First-principles data

the rubidium thallium bromide RbTl2Br3 (Immm) was studied in r²SCAN+rVV10, where its nearest neighbours (Tl–Br) equals 3.30 Å and its nearest neighbours (Rb–Br) equals 3.34 Å.

Within r2SCAN meta-GGA, Ca6PdIn3 intermetallic (P21/m) is found to have a nearest neighbours (Ca–Pd) of 2.93 Å, a nearest neighbours (Ca–In) of 3.14 Å and a nearest neighbours (In–In) of 3.19 Å.

the rubidium silver mercury fluoride Rb3AgHg2F9 (P-3m1) was studied in r2SCAN meta-GGA, where its nearest neighbours (Ag–F) equals 2.20 Å, its nearest neighbours (Hg–F) equals 2.25 Å and its nearest neighbours (Rb–F) equals 3.13 Å.

HfZrTiNb intermetallic (P4mm) was studied in r2SCAN meta-GGA, where its nearest neighbours (Ti–Nb) equals 2.71 Å, its nearest neighbours (Hf–Nb) equals 2.97 Å and its nearest neighbours (Zr–Ti) equals 3.01 Å.

Within r2SCAN meta-GGA, the neodymium platinum boride NdPt2B (P6222) is found to have a nearest neighbours (Pt–B) of 2.11 Å and a nearest neighbours (Nd–B) of 3.03 Å.

Within r2SCAN meta-GGA, RhPdPt2 (R-3m) is found to have a nearest neighbours (Rh–Pt) of 2.74 Å and a nearest neighbours (Pd–Pd) of 2.76 Å.

Within r2SCAN meta-GGA, the lanthanum zirconium rhodium antimonide La2ZrRh4Sb3 (P-4m2) is found to have a nearest neighbours (Rh–Sb) of 2.60 Å, a nearest neighbours (Zr–Rh) of 2.67 Å and a nearest neighbours (La–Sb) of 3.34 Å.

Na4In3AlS8 (R-3m) was studied in r2SCAN meta-GGA, where its nearest neighbours (Al–S) equals 2.50 Å, its nearest neighbours (In–S) equals 2.62 Å and its nearest neighbours (Na–S) equals 2.84 Å.

Within r2SCAN meta-GGA, Ni2GaAl3 intermetallic (P-4m2) is found to have a nearest neighbours (Ni–Al) of 2.44 Å and a nearest neighbours (Ni–Ga) of 2.44 Å.

the zinc antimonide Zn6Sb (P4/mmm) was studied in r2SCAN meta-GGA, where its nearest neighbours (Zn–Zn) equals 2.69 Å and its nearest neighbours (Zn–Sb) equals 2.83 Å.

Within r²SCAN+rVV10, C6H2Ag2N2O4 (P43) is found to have a nearest neighbours (C–H) of 1.08 Å, a nearest neighbours (C–O) of 1.24 Å, a nearest neighbours (C–N) of 1.33 Å, a nearest neighbours (Ag–N) of 2.21 Å and a nearest neighbours (Ag–O) of 2.28 Å.

Within r2SCAN meta-GGA, the titanium palladium arsenide Ti6PdAs2 (P-62m) is found to have a nearest neighbours (Ti–Pd) of 2.51 Å and a nearest neighbours (Ti–As) of 2.63 Å.